When an O atom (bonded to 2 In and 1 Ga; 3.10 Å from the defect) at an O vacancy (charge 0; the missing O was bonded to 1 In, 1 Ga and 2 Zn; nearest metals Ga at 1.6 Å, Zn at 1.8 Å, In at 2.2 Å, Zn at 2.6 Å and Ga at 3.5 Å) in amorphous InGaZnO4 of low density (5.53 g/cm³) is calculated with r2SCAN meta-GGA (remark: not checked against measurements; a learned potential made the glass; with the core hole its sign may differ), the initial-state oxygen 1s core-electron binding energy minus its mean value in the film without defects is -0.25 eV and the O 1s binding energy shift without final-state effects, relative to the same atom in the absence of the defect is -0.22 eV.